First-principles data

binary-encounter-Bethe (BEB) theory on Hartree-Fock orbitals with an ωB97M-V threshold predicts that gaseous Ti(NEt2) (name: (diethylamido)titanium) (remark: not checked against measurements; its ionization threshold is unsure; Hartree-Fock's electronic state may differ from DFT's; a ground state's spin is unsure) has a total electron impact ionisation cross-section at 50 eV of 16.9 Å², a total electron impact ionisation cross-section at 70 eV of 17.6 Å², a total electron impact ionisation cross-section at 100 eV of 17.0 Å², a total electron impact ionisation cross-section at 200 eV of 13.4 Å², a total electron impact ionisation cross-section at 500 eV of 7.85 Å² and a total electron impact ionisation cross-section at 1000 eV of 4.76 Å².

binary-encounter-Bethe (BEB) theory on Hartree-Fock orbitals with an ωB97M-V threshold gives gaseous Rh(Me-amd)(cod) (name: (1,5-cyclooctadiene)(N,N'-dimethylacetamidinato)rhodium) (remark: not checked against measurements; Hartree-Fock's electronic state may differ from DFT's) a total electron impact ionisation cross-section at 50 eV of 36.8 Å², a total electron impact ionisation cross-section at 70 eV of 39.2 Å², a total electron impact ionisation cross-section at 100 eV of 38.5 Å², a total electron impact ionisation cross-section at 200 eV of 30.9 Å², a total electron impact ionisation cross-section at 500 eV of 18.3 Å² and a total electron impact ionisation cross-section at 1000 eV of 11.1 Å².

binary-encounter-Bethe (BEB) theory on Hartree-Fock orbitals with an ωB97M-V threshold gives gaseous Mo(EtCp)H2 (name: (ethylcyclopentadienyl)dihydridomolybdenum) (remark: not checked against measurements; Hartree-Fock's electronic state may differ from DFT's) a total electron impact ionisation cross-section at 50 eV of 20.2 Å², a total electron impact ionisation cross-section at 70 eV of 21.3 Å², a total electron impact ionisation cross-section at 100 eV of 20.6 Å², a total electron impact ionisation cross-section at 200 eV of 16.3 Å², a total electron impact ionisation cross-section at 500 eV of 9.56 Å² and a total electron impact ionisation cross-section at 1000 eV of 5.79 Å².

binary-encounter-Bethe (BEB) theory on Hartree-Fock orbitals with an ωB97M-V threshold gives gaseous AlMe(OtBu) (name: (tert-butoxo)(methyl)aluminium) (remark: not checked against measurements) a total electron impact ionisation cross-section at 50 eV of 17.0 Å², a total electron impact ionisation cross-section at 70 eV of 18.0 Å², a total electron impact ionisation cross-section at 100 eV of 17.5 Å², a total electron impact ionisation cross-section at 200 eV of 13.8 Å², a total electron impact ionisation cross-section at 500 eV of 8.05 Å² and a total electron impact ionisation cross-section at 1000 eV of 4.87 Å².

binary-encounter-Bethe (BEB) theory on Hartree-Fock orbitals with an ωB97M-V threshold gives gaseous GeH2(thf) (name: dihydrido(tetrahydrofuran)germanium) (remark: not checked against measurements) a total electron impact ionisation cross-section at 50 eV of 15.1 Å², a total electron impact ionisation cross-section at 70 eV of 15.7 Å², a total electron impact ionisation cross-section at 100 eV of 15.1 Å², a total electron impact ionisation cross-section at 200 eV of 11.8 Å², a total electron impact ionisation cross-section at 500 eV of 6.89 Å² and a total electron impact ionisation cross-section at 1000 eV of 4.16 Å².

binary-encounter-Bethe (BEB) theory on Hartree-Fock orbitals with an ωB97M-V threshold predicts that gaseous IrCp(chd) (name: (1,3-cyclohexadiene)(cyclopentadienyl)iridium) (remark: not checked against measurements; Hartree-Fock's electronic state may differ from DFT's) has a total electron impact ionisation cross-section at 50 eV of 29.4 Å², a total electron impact ionisation cross-section at 70 eV of 31.0 Å², a total electron impact ionisation cross-section at 100 eV of 30.1 Å², a total electron impact ionisation cross-section at 200 eV of 23.9 Å², a total electron impact ionisation cross-section at 500 eV of 14.0 Å² and a total electron impact ionisation cross-section at 1000 eV of 8.52 Å².

binary-encounter-Bethe (BEB) theory on Hartree-Fock orbitals with an ωB97M-V threshold gives gaseous HfMe(NMe2) (name: (dimethylamido)(methyl)hafnium) (remark: not checked against measurements; Hartree-Fock's electronic state may differ from DFT's; the spin-orbit correction may lower a closed shell slightly too much) a total electron impact ionisation cross-section at 50 eV of 16.1 Å², a total electron impact ionisation cross-section at 70 eV of 16.5 Å², a total electron impact ionisation cross-section at 100 eV of 15.7 Å², a total electron impact ionisation cross-section at 200 eV of 12.1 Å², a total electron impact ionisation cross-section at 500 eV of 7.01 Å² and a total electron impact ionisation cross-section at 1000 eV of 4.23 Å².

binary-encounter-Bethe (BEB) theory on Hartree-Fock orbitals with an ωB97M-V threshold predicts that gaseous Co(MeCp)(CO)2 (name: dicarbonyl(methylcyclopentadienyl)cobalt) (remark: not checked against measurements; its ionization threshold is unsure; Hartree-Fock's electronic state may differ from DFT's) has a total electron impact ionisation cross-section at 50 eV of 18.0 Å², a total electron impact ionisation cross-section at 70 eV of 20.0 Å², a total electron impact ionisation cross-section at 100 eV of 20.3 Å², a total electron impact ionisation cross-section at 200 eV of 17.3 Å², a total electron impact ionisation cross-section at 500 eV of 10.8 Å² and a total electron impact ionisation cross-section at 1000 eV of 6.74 Å².

binary-encounter-Bethe (BEB) theory on Hartree-Fock orbitals with an ωB97M-V threshold gives gaseous Mo(iPrCp)H2 (name: dihydrido(isopropylcyclopentadienyl)molybdenum) (remark: not checked against measurements; Hartree-Fock's electronic state may differ from DFT's) a total electron impact ionisation cross-section at 50 eV of 22.5 Å², a total electron impact ionisation cross-section at 70 eV of 23.7 Å², a total electron impact ionisation cross-section at 100 eV of 23.0 Å², a total electron impact ionisation cross-section at 200 eV of 18.2 Å², a total electron impact ionisation cross-section at 500 eV of 10.7 Å² and a total electron impact ionisation cross-section at 1000 eV of 6.47 Å².

binary-encounter-Bethe (BEB) theory on Hartree-Fock orbitals with an ωB97M-V threshold predicts that gaseous HfOBr (name: bromooxohafnium) (remark: not checked against measurements; Hartree-Fock's electronic state may differ from DFT's) has a total electron impact ionisation cross-section at 50 eV of 9.42 Å², a total electron impact ionisation cross-section at 70 eV of 9.71 Å², a total electron impact ionisation cross-section at 100 eV of 9.30 Å², a total electron impact ionisation cross-section at 200 eV of 7.28 Å², a total electron impact ionisation cross-section at 500 eV of 4.25 Å² and a total electron impact ionisation cross-section at 1000 eV of 2.57 Å².

binary-encounter-Bethe (BEB) theory on Hartree-Fock orbitals with an ωB97M-V threshold gives gaseous SiPhCl2 (name: dichloro(phenyl)silicon) (remark: not checked against measurements) a total electron impact ionisation cross-section at 50 eV of 19.8 Å², a total electron impact ionisation cross-section at 70 eV of 20.8 Å², a total electron impact ionisation cross-section at 100 eV of 20.1 Å², a total electron impact ionisation cross-section at 200 eV of 15.7 Å², a total electron impact ionisation cross-section at 500 eV of 9.12 Å² and a total electron impact ionisation cross-section at 1000 eV of 5.50 Å².

binary-encounter-Bethe (BEB) theory on Hartree-Fock orbitals with an ωB97M-V threshold gives gaseous Sn(NEtMe)2 (name: bis(ethylmethylamido)tin) (remark: not checked against measurements) a total electron impact ionisation cross-section at 50 eV of 23.8 Å², a total electron impact ionisation cross-section at 70 eV of 25.0 Å², a total electron impact ionisation cross-section at 100 eV of 24.1 Å², a total electron impact ionisation cross-section at 200 eV of 18.9 Å², a total electron impact ionisation cross-section at 500 eV of 11.0 Å² and a total electron impact ionisation cross-section at 1000 eV of 6.63 Å².

binary-encounter-Bethe (BEB) theory on Hartree-Fock orbitals with an ωB97M-V threshold gives gaseous RhCp(cod) (name: (1,5-cyclooctadiene)(cyclopentadienyl)rhodium) (remark: not checked against measurements; Hartree-Fock's electronic state may differ from DFT's) a total electron impact ionisation cross-section at 50 eV of 33.4 Å², a total electron impact ionisation cross-section at 70 eV of 35.5 Å², a total electron impact ionisation cross-section at 100 eV of 34.6 Å², a total electron impact ionisation cross-section at 200 eV of 27.7 Å², a total electron impact ionisation cross-section at 500 eV of 16.3 Å² and a total electron impact ionisation cross-section at 1000 eV of 9.92 Å².

binary-encounter-Bethe (BEB) theory on Hartree-Fock orbitals with an ωB97M-V threshold predicts that gaseous SnMe2Et (name: ethyldimethyltin) (remark: not checked against measurements) has a total electron impact ionisation cross-section at 50 eV of 15.5 Å², a total electron impact ionisation cross-section at 70 eV of 16.0 Å², a total electron impact ionisation cross-section at 100 eV of 15.2 Å², a total electron impact ionisation cross-section at 200 eV of 11.6 Å², a total electron impact ionisation cross-section at 500 eV of 6.62 Å² and a total electron impact ionisation cross-section at 1000 eV of 3.97 Å².

binary-encounter-Bethe (BEB) theory on Hartree-Fock orbitals with an ωB97M-V threshold gives gaseous Mo(OEt) (name: ethoxomolybdenum) (remark: not checked against measurements; Hartree-Fock's electronic state may differ from DFT's) a total electron impact ionisation cross-section at 50 eV of 11.9 Å², a total electron impact ionisation cross-section at 70 eV of 12.5 Å², a total electron impact ionisation cross-section at 100 eV of 12.2 Å², a total electron impact ionisation cross-section at 200 eV of 9.83 Å², a total electron impact ionisation cross-section at 500 eV of 5.84 Å² and a total electron impact ionisation cross-section at 1000 eV of 3.56 Å².

binary-encounter-Bethe (BEB) theory on Hartree-Fock orbitals with an ωB97M-V threshold predicts that gaseous Nb(NEt2)2 (name: bis(diethylamido)niobium) (remark: not checked against measurements; Hartree-Fock's electronic state may differ from DFT's) has a total electron impact ionisation cross-section at 50 eV of 29.8 Å², a total electron impact ionisation cross-section at 70 eV of 31.5 Å², a total electron impact ionisation cross-section at 100 eV of 30.6 Å², a total electron impact ionisation cross-section at 200 eV of 24.2 Å², a total electron impact ionisation cross-section at 500 eV of 14.2 Å² and a total electron impact ionisation cross-section at 1000 eV of 8.58 Å².

binary-encounter-Bethe (BEB) theory on Hartree-Fock orbitals with an ωB97M-V threshold gives gaseous BeMe (name: methylberyllium) (remark: not checked against measurements) a total electron impact ionisation cross-section at 50 eV of 5.46 Å², a total electron impact ionisation cross-section at 70 eV of 5.48 Å², a total electron impact ionisation cross-section at 100 eV of 5.11 Å², a total electron impact ionisation cross-section at 200 eV of 3.83 Å², a total electron impact ionisation cross-section at 500 eV of 2.16 Å² and a total electron impact ionisation cross-section at 1000 eV of 1.29 Å².

binary-encounter-Bethe (BEB) theory on Hartree-Fock orbitals with an ωB97M-V threshold predicts that gaseous CaH (name: calcium monohydride) (remark: not checked against measurements) has a total electron impact ionisation cross-section at 50 eV of 6.29 Å², a total electron impact ionisation cross-section at 70 eV of 5.55 Å², a total electron impact ionisation cross-section at 100 eV of 4.65 Å², a total electron impact ionisation cross-section at 200 eV of 3.02 Å², a total electron impact ionisation cross-section at 500 eV of 1.53 Å² and a total electron impact ionisation cross-section at 1000 eV of 0.873 Å².

binary-encounter-Bethe (BEB) theory on Hartree-Fock orbitals with an ωB97M-V threshold predicts that gaseous TaO(NH2) (name: amidooxotantalum) (remark: not checked against measurements; Hartree-Fock's electronic state may differ from DFT's; spin-contaminated) has a total electron impact ionisation cross-section at 50 eV of 8.61 Å², a total electron impact ionisation cross-section at 70 eV of 8.98 Å², a total electron impact ionisation cross-section at 100 eV of 8.71 Å², a total electron impact ionisation cross-section at 200 eV of 6.99 Å², a total electron impact ionisation cross-section at 500 eV of 4.17 Å² and a total electron impact ionisation cross-section at 1000 eV of 2.55 Å².

binary-encounter-Bethe (BEB) theory on Hartree-Fock orbitals with an ωB97M-V threshold predicts that gaseous BMe2(NMe3) (name: dimethyl(trimethylamine)boron) (remark: not checked against measurements) has a total electron impact ionisation cross-section at 50 eV of 18.5 Å², a total electron impact ionisation cross-section at 70 eV of 19.4 Å², a total electron impact ionisation cross-section at 100 eV of 18.7 Å², a total electron impact ionisation cross-section at 200 eV of 14.6 Å², a total electron impact ionisation cross-section at 500 eV of 8.48 Å² and a total electron impact ionisation cross-section at 1000 eV of 5.12 Å².

binary-encounter-Bethe (BEB) theory on Hartree-Fock orbitals with an ωB97M-V threshold gives gaseous Fe(dmbd)(CO)2 (name: dicarbonyl(2,3-dimethylbutadiene)iron) (remark: not checked against measurements; Hartree-Fock's electronic state may differ from DFT's; a ground state's spin is unsure) a total electron impact ionisation cross-section at 50 eV of 19.3 Å², a total electron impact ionisation cross-section at 70 eV of 21.2 Å², a total electron impact ionisation cross-section at 100 eV of 21.4 Å², a total electron impact ionisation cross-section at 200 eV of 17.9 Å², a total electron impact ionisation cross-section at 500 eV of 11.1 Å² and a total electron impact ionisation cross-section at 1000 eV of 6.85 Å².

binary-encounter-Bethe (BEB) theory on Hartree-Fock orbitals with an ωB97M-V threshold gives gaseous Ga(NEt2)3 (name: tris(diethylamido)gallium) (remark: not checked against measurements) a total electron impact ionisation cross-section at 50 eV of 38.2 Å², a total electron impact ionisation cross-section at 70 eV of 40.9 Å², a total electron impact ionisation cross-section at 100 eV of 40.1 Å², a total electron impact ionisation cross-section at 200 eV of 32.2 Å², a total electron impact ionisation cross-section at 500 eV of 19.2 Å² and a total electron impact ionisation cross-section at 1000 eV of 11.7 Å².

binary-encounter-Bethe (BEB) theory on Hartree-Fock orbitals with an ωB97M-V threshold predicts that gaseous HfF(NH3) (name: amminefluorohafnium) (remark: not checked against measurements; its ionization threshold is unsure; Hartree-Fock's electronic state may differ from DFT's) has a total electron impact ionisation cross-section at 50 eV of 9.95 Å², a total electron impact ionisation cross-section at 70 eV of 10.0 Å², a total electron impact ionisation cross-section at 100 eV of 9.48 Å², a total electron impact ionisation cross-section at 200 eV of 7.43 Å², a total electron impact ionisation cross-section at 500 eV of 4.39 Å² and a total electron impact ionisation cross-section at 1000 eV of 2.67 Å².

binary-encounter-Bethe (BEB) theory on Hartree-Fock orbitals with an ωB97M-V threshold gives gaseous MoCpF (name: (cyclopentadienyl)fluoromolybdenum) (remark: not checked against measurements; Hartree-Fock's electronic state may differ from DFT's) a total electron impact ionisation cross-section at 50 eV of 15.2 Å², a total electron impact ionisation cross-section at 70 eV of 16.3 Å², a total electron impact ionisation cross-section at 100 eV of 16.1 Å², a total electron impact ionisation cross-section at 200 eV of 13.1 Å², a total electron impact ionisation cross-section at 500 eV of 7.86 Å² and a total electron impact ionisation cross-section at 1000 eV of 4.81 Å².